DFT results

Q: What does rVV10 give for trigonal Mo₂S₇SeTa₂ (space group P3m1)?
A: The lowest zone-center optical phonon frequency (negative if imaginary) is 19.49 cm^-1.

Task: estimate the PET-OMat-S (machine-learned potential) result for MgLa2InN (space group P4/mmm).
Answer: elastic stiffness c44 54.22 GPa, Poisson's ratio (Voigt–Reuss–Hill average) 0.241, polycrystalline longitudinal elastic wave velocity v_l 4.465 km/s, transverse sound velocity v_t of the polycrystalline aggregate 2.609 km/s and Debye temperature Θ_D from the average sound velocity 298.1 K